We ran LDA on rhombohedral HfWCSi (R3m) and found that its theoretical VBM–CBM gap is 0.00 eV.
When cubic Ca3BaO (calcium barium oxide) (Pm-3m) is calculated with revTPSS, the theoretical VBM–CBM gap is 0.00 eV.
When Ga4PAs2Sb (Amm2) (on the lattice of In4PAs2Sb) is calculated with r2SCANh (remark: doubtful: the step to a band edge, which was taken from another method's bands, may not hold here), the theoretical VBM–CBM gap is 0.36 eV.
We ran r²SCAN on rhombohedral HfZr2TiO8 (hafnium zirconium titanium oxide) (R-3m) and found that its theoretical VBM–CBM gap is 2.35 eV.
When trigonal Se (P3_121) (+2% uniaxial strain along [11-20], other dimensions held) is calculated with LDA, the theoretical VBM–CBM gap is 0.26 eV. Experiment gives unstrained Se (grey (trigonal), P3121) a band gap of 1.8 eV.
We ran LDA (VWN) on PbSi3C4 (Pmm2) (on the lattice of SnSi3C4) and found that its theoretical VBM–CBM gap is 0.87 eV.
We ran PBE0@PBE on orthorhombic GeO2 (C222_1) and found that its theoretical VBM–CBM gap is 6.19 eV. In experiments on GeO2 (rutile, P42/mnm), the band gap is 4.68 eV.
When trigonal B6Sb5N (P31m) is calculated with HSE06@PBE, the theoretical VBM–CBM gap is 0.91 eV.